Computed values

r2SCAN+rVV10 gives NH2 on fluorinated anatase TiO2(001) (4.7 terminal F/nm²) (undissociated, 0.78 molecules/nm²) (remark: the real surface's reconstruction is left out) a net Bader charge of the adsorbate of 0.09 e, a vacuum-level change caused by the adsorbate of -0.72 eV and a magnitude of the net Hirshfeld spin moment on the adsorbate of 0.89 μB.

rev-vdW-DF2 gives CH3O adsorbate on Ru(0001) predosed with 1.3 cod per square nanometre (1.59 nm² cell, cod: 1,5-cyclooctadiene) a net Bader charge of the adsorbate of -0.51 e, a ΔΦ_ads of -0.20 eV and a highest-frequency harmonic mode of the adsorbate of 2985 cm⁻¹.

rev-vdW-DF2 predicts that atomic H adsorbed on Mo(321) precovered with 7.2 Br per nm² (1.11 nm² cell) has a net Bader charge of the adsorbate of -0.43 e, a ΔΦ_ads of 0.01 eV and a highest-frequency harmonic mode of the adsorbate of 1132 cm⁻¹.

rev-vdW-DF2 predicts that SiH2CH3 adsorbed on Si-terminated NiSi2(111) precovered with 5.2 CH3 per nm² (1.15 nm² cell) has a net Bader charge of the adsorbate of 0.06 e, a ΔΦ_ads of -0.08 eV and a highest-frequency harmonic mode of the adsorbate of 3017 cm⁻¹.

rev-vdW-DF2 predicts that an adsorbed H atom on Ir(211) in the presence of preadsorbed ethylcyclopentadienyl (1.6 nm⁻²) (supercell area of 1.82 nm²) has a net Bader charge of the adsorbate of -0.18 e, a ΔΦ_ads of 0.01 eV and a highest-frequency harmonic mode of the adsorbate of 1378 cm⁻¹.

rev-vdW-DF2 gives CH2 adsorbed on Si-terminated MnP-type RhSi(011) (axes b < a < c) precovered with 8.8 CH3 per nm² (supercell area of 1.58 nm²) (remark: the layer has a lower arrangement that the search missed; the search may have missed a lower arrangement of the layer) a net Bader charge of the adsorbate of -0.26 e, a ΔΦ_ads of -0.06 eV and a highest-frequency harmonic mode of the adsorbate of 3082 cm⁻¹.

rev-vdW-DF2 gives adsorbed AlH(CH3)2 on Al-terminated Al3Ti(110) carrying 6.4 pre-adsorbed I per nm² (supercell area of 1.4 nm²) (remark: the surface itself rearranges; the layer rearranges into a lower form than its reference; an adsorbed state may be short-lived; the layer has a lower arrangement that the search missed) a net Bader charge of the adsorbate of -0.07 e, a ΔΦ_ads of -0.06 eV and a highest-frequency harmonic mode of the adsorbate of 3039 cm⁻¹.

rev-vdW-DF2 gives atomic H adsorbed on Si-terminated tetragonal MoSi2(112) precovered with 3.6 (Cp) per nm² (1.65 nm² cell) (remark: the search may have missed a lower arrangement of the layer) a net Bader charge of the adsorbate of -0.32 e, a ΔΦ_ads of -0.02 eV and a highest-frequency harmonic mode of the adsorbate of 1764 cm⁻¹.

rev-vdW-DF2 predicts that CH2CHCH2-precovered Rh(211) (2.8 CH2CHCH2 per nm²) with adsorbed CH3 (supercell area of 1.07 nm²) has a net Bader charge of the adsorbate of -0.23 e, a ΔΦ_ads of -0.10 eV and a highest-frequency harmonic mode of the adsorbate of 2998 cm⁻¹.

rev-vdW-DF2 gives Ti(CH2)(CH3) adsorbed on Si/Ti-terminated Ti5Si3(0001) (remark: the program warned about an electronic state; some starts fell apart, so it may be short-lived) a net Bader charge of the adsorbate of -0.62 e, a Δφ on adsorption at 1.44 nm² per adsorbate of -0.44 eV and a highest-frequency harmonic mode of the adsorbate of 2988 cm⁻¹.

rev-vdW-DF2 predicts that the cyclic adsorbate cyclo[C(O)CH2CH2CCHCH2CH2CH] on a Pt(111) slab has a net Bader charge of the adsorbate of -0.08 e, a Δφ on adsorption at 1.29 nm² per adsorbate of -1.27 eV and a highest-frequency harmonic mode of the adsorbate of 3019 cm⁻¹.

rev-vdW-DF2 gives the cyclo-C(CH2CH3)CH2CH2CH2CH2 adsorption structure on RuAl(110) with Al/Ru surface termination (remark: some starts fell apart, so it may be short-lived) a net Bader charge of the adsorbate of -0.18 e, a Δφ on adsorption at 1.01 nm² per adsorbate of -1.01 eV and a highest-frequency harmonic mode of the adsorbate of 3014 cm⁻¹.

r2SCAN+rVV10 gives OH on the fully Si–F terminated Si(111) surface (undissociated, 0.87 molecules/nm²) (remark: an idealized termination; a bond of the surface opens) a net Bader charge of the adsorbate of -0.82 e, a vacuum-level change caused by the adsorbate of -0.44 eV and a magnitude of the net Hirshfeld spin moment on the adsorbate of 0.05 μB.

r2SCAN+rVV10 predicts that Ti(NMe2)4 adsorbed on bare GaAs(110) (undissociated, 0.74 molecules/nm²) has a net Bader charge of the adsorbate of 0.08 e and a vacuum-level change caused by the adsorbate of -1.50 eV.

r2SCAN+rVV10 predicts that adsorbed SiH2Cl2 on bare Nb(110) (undissociated, 0.81 molecules/nm²) (remark: at best metastable, as a reacted form is lower in r2SCAN+rVV10) has a net Bader charge of the adsorbate of -1.24 e and a change in work function on adsorption (ΔΦ) of -0.02 eV.

r2SCAN+rVV10 gives RuCp2 adsorbed on hydroxylated monoclinic ZrO2(001), with 7.5 bridging OH per nm² (undissociated, 0.93 molecules/nm²) a net Bader charge of the adsorbate of 0.03 e and a vacuum-level change caused by the adsorbate of -0.44 eV.

rev-vdW-DF2 predicts that SiCl4 adsorbed on Si-terminated CoSi2(111) precovered with 3.4 (Cp) per nm² (supercell area of 1.49 nm²) (remark: the search may have missed a lower arrangement of the layer) has a net Bader charge of the adsorbate of -0.01 e, a ΔΦ_ads of -0.04 eV and a highest-frequency harmonic mode of the adsorbate of 592 cm⁻¹.

r2SCAN+rVV10 predicts that PH3 adsorbed on OH-terminated amorphous Ta2O5 (4.7 OH nm⁻²) (undissociated, 0.79 molecules/nm²) (remark: one small patch, and a learned potential made the glass; the surface is metastable, as it has a lower form) has a net Bader charge of the adsorbate of 0.10 e and a vacuum-level change caused by the adsorbate of -0.13 eV.

rev-vdW-DF2 gives atomic O adsorbed on Al/Cu-terminated η2-CuAl(001) (axes b < c < a) a net Bader charge of the adsorbate of -1.62 e, a Δφ on adsorption at 1.23 nm² per adsorbate of 0.29 eV and a highest-frequency harmonic mode of the adsorbate of 589 cm⁻¹.

rev-vdW-DF2 predicts that adsorbed H2 on Si-terminated Mo3Si(110) carrying 14.8 pre-adsorbed O per nm² (supercell area of 1.35 nm²) (remark: the surface itself rearranges; the layer rearranges into a lower form than its reference) has a net Bader charge of the adsorbate of 0.00 e, a ΔΦ_ads of -0.01 eV and a highest-frequency harmonic mode of the adsorbate of 4277 cm⁻¹.

rev-vdW-DF2 predicts that SiCl adsorbed on Si-terminated tetragonal WSi2(112) precovered with 12.9 O per nm² (1.24 nm² cell) (remark: the surface itself rearranges; the layer rearranges into a higher form than its reference, and a lower one may exist; an adsorbed state may be short-lived; may include a further rebuilding of the surface) has a net Bader charge of the adsorbate of -0.02 e, a ΔΦ_ads of 0.05 eV and a highest-frequency harmonic mode of the adsorbate of 548 cm⁻¹.

rev-vdW-DF2 predicts that Al(C2H5)3 adsorbed on Al-terminated θ-CuAl2(001) precovered with 3.3 (Cp) per nm² (supercell area of 1.83 nm²) has a net Bader charge of the adsorbate of -0.01 e, a ΔΦ_ads of 0.32 eV and a highest-frequency harmonic mode of the adsorbate of 2981 cm⁻¹.

r2SCAN+rVV10 gives SiH(NMe2)3 adsorbed on bare β-Si3N4(0001) (undissociated, 0.67 molecules/nm²) (remark: the surface is metastable, as it has a lower form; at best metastable, as a reacted form is lower in r2SCAN+rVV10) a net Bader charge of the adsorbate of 0.00 e and a vacuum-level change caused by the adsorbate of -1.55 eV.

rev-vdW-DF2 predicts that adsorbed CO on the mixed Ru/Si-terminated (110) surface of CsCl-type RuSi with a precoverage of 12.3 O atoms per nm² (supercell area of 0.97 nm²) (remark: the surface itself rearranges; the layer rearranges into a lower form than its reference; the search may have missed a lower arrangement of the layer; may include a further rebuilding of the surface) has a net Bader charge of the adsorbate of -0.21 e, a ΔΦ_ads of 0.28 eV and a highest-frequency harmonic mode of the adsorbate of 1979 cm⁻¹.

rev-vdW-DF2 gives adsorbed AlH(CH3)2 on IrAl(110) (mixed Al/Ir termination, F precoverage 9.8 nm⁻²) (supercell area of 1.02 nm²) (remark: the surface itself rearranges; the layer rearranges into a higher form than its reference, and a lower one may exist; an adsorbed state may be short-lived; it may split as it lands; the layer has a lower arrangement that the search missed; the search may have missed a lower arrangement of the layer; may include a further rebuilding of the surface) a net Bader charge of the adsorbate of 1.16 e, a ΔΦ_ads of -0.44 eV and a highest-frequency harmonic mode of the adsorbate of 3031 cm⁻¹.

rev-vdW-DF2 gives SiH2I2 adsorbed on Si-terminated C54-TiSi2(111) precovered with 8.8 Br per nm² (1.36 nm² cell) (remark: the surface itself rearranges; the layer rearranges into a lower form than its reference; the layer has a lower arrangement that the search missed; the search may have missed a lower arrangement of the layer; may include a further rebuilding of the surface; the layer is metastable) a net Bader charge of the adsorbate of 0.03 e, a ΔΦ_ads of 0.01 eV and a highest-frequency harmonic mode of the adsorbate of 2199 cm⁻¹.

rev-vdW-DF2 predicts that SiHCl2 adsorbed on the CH3-precovered Si-terminated TaSi2(10-12) surface (7.9 CH3/nm²) (supercell area of 1.53 nm²) (remark: the surface itself rearranges; the layer rearranges into a higher form than its reference, and a lower one may exist; an adsorbed state may be short-lived; the layer has a lower arrangement that the search missed) has a net Bader charge of the adsorbate of -0.72 e, a ΔΦ_ads of 0.33 eV and a highest-frequency harmonic mode of the adsorbate of 1542 cm⁻¹.

rev-vdW-DF2 predicts that Al(CH3CH(CH2)CH3)3Cl adsorbed on Al-terminated D023-ZrAl3(110) has a net Bader charge of the adsorbate of -0.97 e, a Δφ on adsorption at 2.45 nm² per adsorbate of 0.11 eV and a highest-frequency harmonic mode of the adsorbate of 3008 cm⁻¹.

r2SCAN+rVV10 predicts that adsorbed NH2 on bare Cu(110) (undissociated, 0.93 molecules/nm²) has a net Bader charge of the adsorbate of -0.45 e, a change in work function on adsorption (ΔΦ) of -0.25 eV and a magnitude of the net Hirshfeld spin moment on the adsorbate of 0.00 μB.

rev-vdW-DF2 gives Al(CH3)2 adsorbed on Al-terminated γ-TiAl(110) precovered with 7.3 Br per nm² (1.37 nm² cell) (remark: the surface itself rearranges; the layer rearranges into a lower form than its reference; the layer has a lower arrangement that the search missed; may include a further rebuilding of the surface) a net Bader charge of the adsorbate of 0.81 e, a ΔΦ_ads of -0.55 eV and a highest-frequency harmonic mode of the adsorbate of 3020 cm⁻¹.

rev-vdW-DF2 predicts that adsorbed Cl on PF3-precovered (2.9 nm⁻²) Ni-terminated δ-Ni2Si(100) (cell axes ordered b < a < c) (supercell area of 1.05 nm²) has a net Bader charge of the adsorbate of -0.47 e, a ΔΦ_ads of 0.16 eV and a highest-frequency harmonic mode of the adsorbate of 257 cm⁻¹.

r2SCAN+rVV10 predicts that TaCl5 adsorbed on α-cristobalite SiO2(101) with 4.9 F per nm² (coverage 0.61 per nm², intact) has a net Bader charge of the adsorbate of 0.03 e and a vacuum-level change caused by the adsorbate of -0.03 eV.